Simulation summary

When a (10-10)-oriented zinc monoxide surface [#186] (outermost layer ZnO, subsurface ZnO) is calculated with r2SCAN meta-GGA, the surface energy γ̄ (mean of top and bottom surfaces) is 1.47 J/m^2, the occupied surface-state energy referenced to the valence band top is 0.96 eV and the mean tensile surface stress τ (in-plane average) is -0.4 N/m.
When a (100)-oriented SnB4S7 surface [#31] (outermost layer SnS, subsurface BS2 and, on the other side, outermost layer BS2, subsurface S) is calculated with r2SCAN meta-GGA, the surface energy γ̄ (mean of top and bottom surfaces) is 0.34 J/m^2, the bulk CBM minus lowest unoccupied surface-state energy is 0.99 eV and the mean tensile surface stress τ (in-plane average) is 0.1 N/m.